When an O vacancy (charge +1; spin moment 1 μB; 4.5 Å into the orthorhombic Hf0.5Zr0.5O2 from the interface; nearest its centre are Zr at 2.2 Å, Hf at 2.2 Å and Hf at 2.4 Å) in a stack of orthorhombic Hf0.5Zr0.5O2(100) on amorphous SiO2 is calculated with PBEsol on HSE06 geometries (remark: atoms' shifts narrowly missed their lab check; one small model of the interface; the alloy is an ordered stand-in), the defect-induced initial-state Zr 3d core-level shift for one atom 3.4 Å from the defect center is 0.17 eV.

We ran HSE06 on a Si atom (bonded to 4 O at 1.60 to 1.70 Å; 2.5 Å from the defect's centre; 1.1 Å into the amorphous HfO2 from the SiO2/HfO2 interface nearest the channel's upper face) at an O vacancy with added H (charge +3; 2.2 Å into the amorphous HfO2 from the SiO2/HfO2 interface nearest the channel's upper face) in a stack of Si(001) channel with La-doped HfO₂/SiO₂ as gate dielectric (remark: one small model of the interface; includes a wider rearrangement of the stack; atoms move off their sites; the passivant doesn't stay bonded at the defect) and found that its ground-state intrinsic atomic orbital charge q_IAO of Si is 1.72 e.

We ran r²SCAN ΔSCF on r²SCAN+rVV10 geometries on a surface Pd atom (bonded to 9 Pd, and to Al of the adsorbate; level with the adsorbate-free surface's top heavy atom; one of 3 alike) beside reacted AlEt3 (split into C2H5Al (on Pd) and 2 × C2H5 (on Pd)) on adsorbate-free Pd (111) facet (surface coverage 0.95 nm⁻²) (remark: its lab check passed, but had no case like this; other products may be lower) and found that its Pd 3d5/2 binding energy (referenced to the Fermi level, calibrated to one measured line) is 335.48 eV, its XPS chemical shift of Pd 3d5/2 from the substrate component is 0.40 eV, its initial-state Pd 3d5/2 chemical shift referenced to the substrate signal is -0.09 eV and its core-hole screening contribution to the Pd 3d5/2 BE shift relative to the substrate signal is 0.49 eV.

We ran r²SCAN+rVV10 on the reaction In-O + NH3 → In-NH2 + H-O of one molecule with one In-O bond in amorphous In₂O₃ network (site: one bond selected for low TS energy, length: 2.21 Å, attacked In neighbours: 5 O, leaving O neighbours: 4 In, angles to the bond at O: 86°, 94°, 146°) (remark: barely checked against measurements; a learned potential made the glass; other bonds change too; probably about 0.2 eV too low, to judge by coupled cluster on molecules; the search is unsure in glasses with a metal) and found that its E_act with respect to the molecule's most favorable state next to the bond is 0.31 eV.

We ran r2SCAN on a Ga atom (neighbours O at 1.83, 1.85 and 1.95 Å; H at 1.52 Å; nearest metal Ga at 2.72 Å; 1.52 Å from the defect) at an O vacancy holding one H (charge -1; as H on metal; the missing O was bonded to 3 Ga; nearest metals Ga at 1.6 Å, Ga at 1.7 Å, Ga at 2.2 Å, Zn at 3.3 Å and Ga at 3.5 Å) in a-GaZnO (Ga:Zn = 2:1) (remark: not checked against measurements; a learned potential made the glass; metals trap two of the electrons; without the cell's charged background, about 0.2 eV higher per unit of positive charge; with the core hole its sign may differ) and found that its ΔEB(Ga 1s, initial state) with respect to the pristine-film Ga average is -0.36 eV and its Ga 1s binding energy shift without final-state effects, relative to the same atom in the absence of the defect is -0.78 eV.

When an O atom (bonded to 2 Ga and 1 Zn; 2.47 Å from the defect) at interstitial H (charge -1; as a hydroxyl; nearest metals Zn at 2.2 Å, Ga at 2.5 Å, Zn at 2.5 Å, Zn at 2.7 Å and Ga at 3.0 Å) in amorphous Ga-Zn oxide (Ga:Zn = 1:1) is calculated with HSE06 on r²SCAN geometries (remark: such values missed their lab check; a learned potential made the glass; metals trap two of the electrons; the sign means little, as η is near 1), the ¹⁷O quadrupole coupling C_Q (eQV_zz/h) is 4.74 MHz.

When the Al-P bond-breaking step in wet etching of AlP (modeled by the AlCl₂(H₂O)-PH₂ cluster) by liquid water (microsolvated by 3 additional waters, hydrolysis in pure water) is calculated with ωB97M-V/SMD//B3LYP-D4 (remark: this method missed its lab check; the metal has fewer neighbors than in many solids, so may react far more easily than its film; the metal may hold too few waters; ωB97M-V's barriers on metals are below measured ones), the Gibbs free energy of activation ΔG‡ at 25 °C for the greatest climb from the reactants or any previously reached minimum is 37.9 kJ/mol and the base-10 logarithm of the per-bond Eyring rate (s⁻¹) in neat water at 25 °C is 6.2.

When H₃O⁺-mediated Al–N bond hydrolysis in Al(NH₂)₂(NH₃)–NHAl(NH₂)₂(NH₃) (AlN cluster model) in aqueous solution (with 3 extra water molecules treated explicitly, 1 mol L⁻¹ etchant, via hydrolysis) is calculated with ωB97M-V/C-PCM//B3LYP-D4 (remark: this method missed its lab check; the metal has fewer neighbors than in many solids, so may react far more easily than its film; the metal may hold too few waters; ωB97M-V's barriers on metals are below measured ones; forms with a further bridge, which can be much lower, were left out), the Gibbs free energy of activation ΔG‡ at 25 °C for the greatest climb from the reactants or any previously reached minimum is 50.3 kJ/mol and the common logarithm of the transition-state theory (TST) rate per bond per second in 1 molar etchant at 25 °C is 4.0.

When hydrogen interstitial defect in a-In-Ge-O, In/Ge = 5/1 (number of atoms: 155, sample index: 3) is calculated with HISS (remark: a learned potential made the glass; not checked against measurements), the thermodynamic transition level (+1/-1) below EC (most favorable site per charge state, only hydride configurations at q = -1) is -0.73 eV and the E_CBM − ε(+1/-1), each charge state in its own ground-state site is -0.41 eV.

When a pair made of an O-site vacancy and Ag at the Zn position in B4 zinc monoxide (most stable configuration of each charge state) is calculated with HSEsol (remark: not checked against measurements), the (-/+) CTL above the VBM is 1.55 eV, the pressure coefficient of the (+1/-1) transition level relative to the valence band maximum is -49 meV/GPa and the linear pressure coefficient of E_CBM − ε(+1/-1) is 64 meV/GPa.

We ran harmonic transition-state theory on optB88-vdW//rev-vdW-DF2 on the reaction N2H4* → NH2NH* + H* on Rh(111) precovered with 11.9 F per nm² (1.01 nm² cell) (remark: the same calculation in rev-vdW-DF2 missed its lab check on clean surfaces' barriers; a lower path, on which other bonds change too, may exist; any barrier to entering the layer is left out) and found that its decadic logarithm of the reactive sticking coefficient at 300 °C in the absence of blocking by the layer is 0.0.

We ran HSE06 on substitutional Si on the Ga site near the interface of Si₃N₄ on the polar faces of Al₀.₂₅Ga₀.₇₅N (d = 1.5 Å from interface 2 into Al₀.₂₅Ga₀.₇₅N, (0001̄) N-face of Al₀.₂₅Ga₀.₇₅N abutting Si₃N₄, NN: 4 N) (remark: one site in one model; one charge is only metastable; this method missed its lab check) and found that its thermodynamic charge-state transition energy (+1/-1) from the valence band top of Al₀.₂₅Ga₀.₇₅N is 4.15 eV, its EC − Et (+1/-1, Al₀.₂₅Ga₀.₇₅N) is -0.42 eV, its E(+1/-1) − EV, with EV of amorphous Si₃N₄ is 3.67 eV and its E_CBM(a-Si₃N₄) − ε(+1/-1) is 0.77 eV.

When the band of the bend of OH bonded to Ga (mixed with the bend of OH bonded to two Zn; one mode per cell) at the reacting site before the step O-SiH3* + H2O → O-SiH2(OH)* + H2 (earlier: SiH3(NiPr2) binds at O-H and loses NiPr2 as HNiPr2) on amorphous InGaZnO₄ with a surface OH density of 6.9 nm⁻² (computational cell 1.2 nm² in area) is calculated with r²SCAN+rVV10 (remark: one small patch, and a learned potential made the glass), the contribution of the assigned motion to the band is 60 %.

We ran RPBE//rev-vdW-DF2 on the reaction Zr(CH3CH(CH2)CH3)Cp2Cl* → Zr(CH3C(CH2)CH3)Cp2Cl* + H* on Al-terminated D023-ZrAl3(110) (remark: this method puts whole depositions too far uphill) and found that its reaction energy relative to isolated adsorbed species, without coadsorbate interactions is 0.37 eV.

We ran r2SCAN on an interstitial Sc solute atom in hydrogen-containing amorphous silicon nitride (SiN:H, 20% H) (charge state +1, averaged over the lowest-energy site in each cell) (remark: the glass is a bond-switching model; the guest binds to a flaw of the glass in some cells) and found that its Sc Bader charge is 1.98 e and its total magnetic moment is 0.0 μB.

When the aqueous cleavage of the Si-H bond of SiH(SiH3)2-H (a cluster model of silicon) by HF (6 further explicit waters, etchant at 1 mol/L, associative path) is calculated with r²SCAN-D4/SMD//B3LYP-D4 (remark: this method missed its lab check), the Gibbs free energy of activation ΔG‡ at 25 °C for the greatest climb from the reactants or any previously reached minimum is 77.0 kJ/mol and the common logarithm of the transition-state theory (TST) rate per bond per second in 1 molar etchant at 25 °C is -0.7.

When F bound to the N vacancy in niobium subnitride (P3̄1m) (energetically preferred N site, 6 Nb in the coordination shell of F) is calculated with PBEsol on rescaled r²SCAN geometries (remark: not checked against measurements), the binding energy Eb between the vacancy and the F interstitial (zero-point vibrations omitted, positive if binding is favourable) is 1.08 eV and the F–vacancy binding energy (relative to interstitial F, positive for attraction, with r2SCAN ZPE correction) is 1.12 eV.

When Zn₂SnO₄ (P₄₁₂₂), with 3.12% of O replaced by F (1.5 × 10^21 cm^-3) (periodic array of neutral dopants, site beside 3 Zn and 1 Sn, at the undoped r2SCAN lattice, site symmetry 1, no SOC) is calculated with HSE06 on r²SCAN geometries (remark: not checked against measurements; another form is close in energy, and other methods may prefer it), the electron Fermi energy (EF − Ec) from the unperturbed host band structure at the same carrier concentration is 1.385 eV and the D(EF) for rigid bands of the pure host at matched electron density is 2.2e+21 per eV per cm³.

When the band of the Si-O stretch of O bonded to Hf and Si (mixed with the Hf-O stretch of O bonded to Hf and Si; motion of the slab's own bonds; one mode per cell) at the reacting site before the step O-H* + O-HfBr3* → (O)2HfBr2* + HBr (earlier: HfBr4 binds at O-H and loses Br as HBr) on amorphous SiO₂ with a surface OH density of 4.1 nm⁻² (computational cell 1.5 nm² in area) is calculated with r²SCAN+rVV10 (remark: such values missed their lab check in r2SCAN+rVV10; one small patch, and a learned potential made the glass), the wave number (harmonic) is 1076 cm⁻¹ and the harmonic frequency of the deuterated isotopologue (D replacing H) is 1077 cm⁻¹.

We ran r²SCAN on HSE06 geometries on a pair made of Si at the Al position and Cl at the O position in sapphire (aluminum(III) oxide) (charge +1, spin 1/2, about C1 symmetry, nucleus: Cl with 3 Al at 2.12 to 2.23 Å and 1 Si at 2.38 Å, part of the defect, 2.38 Å from the atom with the most spin) (remark: this charge is never the stable one) and found that its Voronoi spin population of the atom is 0.105 electrons.

When a single Br atom on a pristine freestanding 1H-WSe₂ monolayer is calculated with HSE06-D3(BJ) on r²SCAN+rVV10 geometries (remark: barely checked against measurements), the adsorption energy E_ads at the most favourable site (referenced to the free atom, positive means bound) is 0.85 eV and the deepest-site binding energy relative to ½ Br₂ (negative if favourable) is 0.30 eV.

We ran LAK on r²SCAN geometries on an H that isn't a hydroxyl's at an O vacancy holding one H (charge 0; with one electron trapped on metals) in amorphous form of Ga₂O₃ (remark: not checked against measurements; a learned potential made the glass; such forms are almost never the stable ones; some sites may ionize in a larger cell) and found that its mean ¹H A_iso over 33 sites is 60 MHz, its lowest isotropic hyperfine constant of ¹H across 33 sites is -59 MHz, its maximum isotropic ¹H hyperfine coupling constant over 33 sites is 303 MHz, its standard deviation (1σ) of the ¹H isotropic hyperfine coupling constant over 33 sites is 79 MHz, its mean isotropic hyperfine coupling constant of ¹H over the 11 sites bonded to 1 Ga is 83 MHz and its mean isotropic hyperfine coupling constant of ¹H over the 19 sites bonded to 2 Ga is 44 MHz.

When an ordered monolayer of the carboxylic acid C13H10O2 (R-COOH → RCOO* + H*, R = biphenyl-4-yl, H* on a surface anion) on uncoated rutile-phase TiO₂(110) (3.49 molecules/nm², 2 per cell) is calculated with BEEF-vdW on rev-vdW-DF2 geometries (remark: this kind of calculation missed its lab check; sensitive to the slab's thickness; such changes were mostly too negative), the ΔWF upon coating (vacuum-level offset, band bending not included) is -1.63 eV.

When a Zn atom (bonded to 4 O at 1.94 to 2.02 Å) in a-InZnO (In:Zn = 1:3) (quenched structure 6, no defects) is calculated with r2SCAN (remark: such values missed their lab check; a learned potential made the glass), the ⁶⁷Zn quadrupolar coupling constant C_Q is -13.0 MHz and the asymmetry parameter of the nuclear quadrupole interaction is 0.40.